First-principles data

## YGeSbTe$_4$ (P2$_1$/m, #11)
r2SCAN+rVV10 results
a-axis lattice thermal conductivity at room temperature (r2SCAN, phonon BTE): 2.70 W/m·K
b-axis lattice thermal conductivity at room temperature from the Boltzmann transport equation with r2SCAN: 3.01 W/m·K
c-axis phonon thermal conductivity κ$_{ph}$ at room temperature (Boltzmann transport equation, r²SCAN meta-GGA): 0.86 W/m·K
Λ$_{50}$ at room temperature (phonon BTE, r2SCAN): 26.1 nm
average LTC at room temperature excluding isotope scattering, from r2SCAN Boltzmann transport calculations: 2.19 W/m·K
four-phonon contribution to the total scattering rate of heat-carrying phonons at room temperature (BTE, r2SCAN): 7.0 %

## MgVS$_2$ (R$\bar{3}$m, #166), temperature: 300, mass of: V, mass: 24.3
Boltzmann equation in r2SCAN+rVV10, with V's mass set to 24.3 results
remark: without scattering by spins
r2SCAN lattice thermal conductivity κ$_{lat}$ in the b direction at room temperature from the Boltzmann transport equation with one element's mass altered: 19.63 W/m·K
κ$_{ph}$ ∥ c (300 K, phonon BTE, DFT-r2SCAN, modified mass for one element): 18.14 W/m·K

## Zr$_3$Al (Pm$\bar{3}$n, #223)
r²SCAN results
ρ: 5.86 g cm⁻³
energy relative to the most stable decomposition products: 53 meV atom⁻¹
cohesive energy (E$_{coh}$): 5.42 eV per atom
total density of states (TDOS) at E$_F$: 0.92 per eV per atom
lab value: Zr3Al (Pm-3m): density 5.971 g/cm³ (X-ray density)

## PdPt$_3$S$_4$ (P4$_2$/m, #84)
HSE06 results
calculated E$_g$^dir: 1.32 eV

## Ru$_2$HfSi (Fm$\bar{3}$m, #225), temperature: 300
r²SCAN results
c-axis phonon thermal conductivity κ$_{ph}$ at room temperature (Boltzmann transport equation, r²SCAN meta-GGA): 15.62 W/m·K

## Ag$_2$Be$_7$Te$_8$ (P$\bar{4}$m2, #115)
r2SCAN+rVV10 results
bulk elastic modulus: 61 GPa

## Pb$_6$TiO$_8$ (P2$_1$, #4)
r²SCAN results
bulk elastic modulus: 21 GPa

## FeSe (I-4m2)
r2SCANh results
formation energy from the elements: -0.51 eV per atom
lab value: FeSe (phase not stated): formation enthalpy -16.5 kcal/mol (298 K, precipitated)

## SeO2 (Pna21)
r2SCAN+rVV10 results
highest Γ-point phonon frequency without LO–TO splitting: 987 1/cm
frequency of the most intense Raman mode in the 700–1400 cm⁻¹ range: 926 1/cm
scattering efficiency S of the strongest band at Raman shifts from 700 to 1400 cm⁻¹: 915.1 10⁻⁹ per cm and steradian
Raman area ratio A$_{peak}$/A$_{total}$ (strongest peak within 700–1400 cm⁻¹ over full spectrum): 36 %
total Raman scattering efficiency in the 700–1400 cm⁻¹ range (excluding LO modes): 989.8 10⁻⁹ per cm and steradian

## Ra$_2$HfO$_4$ (I4/mmm, #139)
HSE06 results
average volume per atom: 17.6 A^3/atom

## K$_2$ZnSnSe$_4$ (I$\bar{4}$2m, #121)
r²SCAN results
ρ: 4.36 g cm⁻³
energy relative to the most stable decomposition products: -1 meV atom⁻¹

## ZnCrRhO$_4$ (P4$_1$22, #91)
r2SCAN+U results
modulus of elasticity in shear: 67 GPa
elastic modulus: 181 GPa

## RbZnGaAl$_2$P$_4$ (R3m, #160), temperature: 300
Boltzmann equation in PET-MAD, on a structure that the potential relaxed and DFT didn't results
relative coherence contribution to the lattice thermal conductivity at room temperature (BTE, machine-learned potential): 0.93 %
τ$_{4ph}$⁻¹/τ$_{tot}$⁻¹ for heat-carrying phonons at room temperature (machine-learned potential, Boltzmann equation): 14.1 %
phonon mean free path at 50% cumulative lattice thermal conductivity at room temperature (BTE, machine-learning potential): 27.2 nm
phonon thermal conductivity along a at room temperature from the BTE with MLIP force constants: 12.50 W/m·K
lattice thermal conductivity κ$_b$ at room temperature from BTE calculations with an ML potential: 12.50 W/m·K
c-axis phonon thermal conductivity κ$_{ph}$ at room temperature (Boltzmann transport equation, MLFF): 1.69 W/m·K

## ordered CdSb$_{0.5}$As$_{0.5}$ (P2$_1$/c, #14), temperature: 600, carriers: holes, doping: 19
r²SCAN results
AMSET p-type PF_best/PF_worst at 600 K and the optimal doping for the best axis: 3.2
dimensionless figure of merit at 600 K, optimized over hole concentration, for an assumed phonon thermal conductivity: 0.59
valence-band deformation potential: 1.5 eV
high-frequency dielectric constant used as input to AMSET: 19.6

## As2 K1 P1 Zn4 (P4/mmm, #123)
r²SCAN results
ε$_{elec}$ from r2SCAN: 9.57

## HfNb$_3$C$_4$ (P$\bar{3}$m1, #164), (10$\bar{1}$0) face
r²SCAN results
surface energy γ: 2.30 J/m^2